BaTiN2 (#152)
functional: r²SCAN
formation energy from the elements: -1.48 eV per atom

Cs2Hg (#164)
functional: r²SCAN+rVV10
density: 3.70 g/cm3
cohesion energy: 0.86 eV per atom
total density of states (TDOS) at EF: 0.538 per eV per atom

GeP2S6 (R3)
functional: HSE
calculated direct gap Eg^dir: 1.97 eV

Co4IrPd4 (Cmcm), (001) surface, slab: large
functional: r²SCAN
meta-GGA (r2SCAN) adsorption energy for *O: 0.94 eV